DFT results

formula; symmetry; system; method; result
CsCl-type PdAl; -; -; optB86b-vdW; average DOS within approximately ±0.4 eV of the Fermi level 0.338 states/eV per atom
RbUCuS3; Cmcm; Pb substituting for Cu, 1 in 6; vdW-DF2; "average DOS within approximately ±0.4 eV of the Fermi level 0.601 states/eV per atom; spin polarization around the Fermi energy 87.48 %; total magnetic moment per cell 13 μ_B; maximum local spin moment 2.139 μ_B"